Calculated properties

gaseous BBr3(thf) (name: tribromo(tetrahydrofuran)boron) was studied in binary-encounter-Bethe (BEB) theory on Hartree-Fock orbitals with an ωB97M-V threshold (remark: not checked against measurements), where its Maxwellian electron-impact ionization rate coefficient at T_e = 2 eV equals 7.3e-16 m³/s, its Maxwellian electron-impact ionization rate coefficient at T_e = 3 eV equals 5.8e-15 m³/s, its Maxwellian electron-impact ionization rate coefficient at T_e = 5 eV equals 3.6e-14 m³/s and its Maxwellian electron-impact ionization rate coefficient at T_e = 10 eV equals 1.8e-13 m³/s.
The reaction N-H* + MoO2Cl2 → N-MoO2Cl* + HCl on TiN(111), with a full layer of NH in the places of the next N (0.93 nm² cell) was studied in RPBE//r2SCAN+rVV10 (remark: r2SCAN+rVV10 missed its lab check on barriers), where its E_TS relative to the separated reactants equals 1.56 eV.
Within r²SCAN, a Ga atom (with a share of the trapped electrons; neighbours O at 1.89, 1.89 and 1.91 Å; nearest metal Zn at 2.40 Å; 2.42 Å from the defect) at an O vacancy holding one H (charge -1; as H on metal; the missing O was bonded to 2 Ga and 2 Zn; nearest metals Zn at 2.0 Å, Ga at 2.0 Å, Zn at 2.0 Å, Ga at 2.4 Å and Zn at 3.3 Å) in amorphous InGaZnO4 (remark: a learned potential made the glass; metals trap two of the electrons, and in HSE06 such forms are almost never as stable as charge +1) is found to have an excess s-electron population in the atomic sphere over that of the same atom in the absence of the defect of 0.09.
Within DD-PBE0 on HSE06 geometries, a defect pair of an interstitial H atom and a substitutional As impurity at the Si site in 4H-SiC (4H polytype, charge +1, spin 1/2, on the quasi-cubic site of Si, about Cs symmetry, nucleus: C with 3 Si at 1.89 to 1.90 Å and 1 As at 1.92 Å, 1.92 Å from the atom with the most spin) (remark: this charge is never the stable one) is found to have a ¹³C Fermi contact term a of 19.1 MHz, a ¹³C anisotropic hyperfine parameter b (A∥ = a + 2b) of 7.59 MHz and a N↑ − N↓ in the atom's Voronoi cell of 0.073 electrons.
Within ωB97X-D3(BJ), gaseous SeOBr⁻ (triplet, anion of: bromooxoselenium) (remark: a ground state's spin is unsure) is found to have a stockholder (Hirshfeld) charge on Se of 0.13 e, a stockholder (Hirshfeld) charge on O of -0.36 e, a stockholder (Hirshfeld) charge on Br of -0.77 e, a Se Hirshfeld spin population of 1.28, an O Hirshfeld spin population of 0.67 and a Br Hirshfeld spin population of 0.05.
Within r2SCAN-D4//ωB97X-D3(BJ), gaseous SiHCl2Br (name: bromodichlorosilane) (remark: this method's mean absolute error is over its lab check's limit) is found to have a VIE of 10.73 eV.
A Ga atom (bonded to 5 O; 3.16 Å from the defect) at interstitial H (charge +1; as a hydroxyl; nearest metals Zn at 2.3 Å, Zn at 2.4 Å, Zn at 2.4 Å, In at 2.5 Å and Zn at 2.6 Å) in amorphous oxide with a metal composition of In:Ga:Zn = 1:1:4 was studied in r²SCAN (remark: such values missed their lab check; a learned potential made the glass; includes a lasting rearrangement of the glass; the sign means little, as η is near 1), where its quadrupole interaction constant C_Q of the ⁷¹Ga nucleus equals -17.3 MHz and its asymmetry η_Q of the quadrupole coupling tensor equals 0.91.
MoO2(NH) bound to the (001) face of β-Mo2N terminated by both molybdenum and nitrogen was studied in r2SCAN+rVV10//rev-vdW-DF2 (remark: the same calculation in rev-vdW-DF2 missed its lab check), where its ΔE_form (ref. Mo(s), NH3(g), H2O(g), H2(g)) equals -2.55 eV.
Within a collision-limit estimate on PBE0-D3(BJ), the gas-phase reaction Ru(MeCp)2 → Ru(MeCp) + MeCp (remark: not checked against measurements) is found to have a log10 of the upper limit to the high-pressure-limit rate constant (s⁻¹) at 200 °C of -40.5, a log10 of the upper limit to the high-pressure-limit rate constant (s⁻¹) at 300 °C of -29.6 and a log10 of the upper limit to the high-pressure-limit rate constant (s⁻¹) at 400 °C of -22.0.
The band of the antisymmetric N-H stretch of NH2 bonded to Si (2 modes per cell) at the reacting site after the step N-H* + Hf(NMe2)4 → N-Hf(NMe2)3* + HNMe2 on β-Si3N4(0001) covered with NH2 (6.0 nm⁻²) and NH (6.0 nm⁻²) (simulation cell of 1.5 nm²) was studied in r2SCAN+rVV10 (remark: not checked against measurements; the product may have lower forms), where its IR intensity per cell with the field normal to the surface equals 1.3 km/mol.
H/Al(111) with 4.8 H atoms nm⁻² adsorbed on the originally clean surface (cell area 0.83 nm²) was studied in rev-vdW-DF2//r2SCAN+rVV10 (remark: a rebuilt layer, which a real surface needn't reach; r2SCAN+rVV10 missed its lab check on level shifts), where its work function (WF) equals 4.44 eV and its work function change upon surface modification equals 0.20 eV.
the gas-phase ion-pair formation e⁻ + O2 → O⁺ + O⁻ + e⁻ (parent molecule: oxygen) was studied in CCSD(T)//ωB97X-D3(BJ) (remark: not checked against measurements), where its reaction threshold energy from thermochemistry at 0 K equals 17.11 eV.
AlN (wurtzite, overall cation-site occupancy: Mg 12.5%, Hf 12.5%, dopants in full columns along c) (supercell of Al36Mg6Hf6N48, σ_ij = 0 for all components) was studied in r2SCAN+rVV10, where its average Born effective charge of N perpendicular to the c axis equals -2.61 e and its mean Z*_zz of N (z ∥ c) equals -2.81 e.
Within PBEsol ΔSCF on r2SCAN+rVV10 geometries, a surface Ti atom (bonded to 8 Si, and to O of the adsorbate; level with the adsorbate-free surface's top heavy atom; one of 2 alike) beside intact adsorbed CF3COOH on clean C54 TiSi2(001) surface (adsorbate coverage of 0.64 per nm²) (remark: its lab check passed, but had no case like this; the thin slab distorts; the surface is metastable, as it has a lower form; its calibration, in a metal, may not carry over) is found to have a Ti 2p3/2 core-level binding energy relative to E_F (calibrated against one experimental peak) of 453.89 eV.
a neutral Cr atom interacting with a neutral Ag atom in vacuum (lowest-energy spin-unrestricted solution found) was studied in scalar-relativistic r2SCAN, where its ⟨S**2⟩ at r = 2 Å equals 8.84, its ⟨S**2⟩ at r = 2.2 Å equals 8.87 and its ⟨S**2⟩ at r = 2.4 Å equals 8.91.
an isolated pair of neutral C and Ta atoms (lowest electronic state found, positive if the Ta end is positive) was studied in scalar-relativistic r2SCAN, where its electric dipole moment at an internuclear distance of 0.5 Å equals 0.65 D, its electric dipole moment at an internuclear distance of 0.6 Å equals -0.84 D, its electric dipole moment at an internuclear distance of 0.7 Å equals -0.14 D, its electric dipole moment at an internuclear distance of 0.8 Å equals 1.03 D, its electric dipole moment at an internuclear distance of 0.9 Å equals 3.01 D and its electric dipole moment at an internuclear distance of 1 Å equals -0.52 D.